DFT results

compound  symmetry  system  theory  remark  ΔE_f [eV per atom]
monoclinic PtSSe7Sn3  Cm  -  PET-OMat-S (machine-learned potential)  -  -0.4
monoclinic AlAs3GaIn2P  Cm  -  DFT-PBEsol  -  -0.3
NdLaTe6  Amm2  sheet, 1 layer  PET-OMat-S (machine-learned potential)  doubtful: it includes the strain energy of another functional's geometry  -1.0
trigonal MgS4Te2Zn5  P3m1  -  DFT-PBEsol  -  -0.7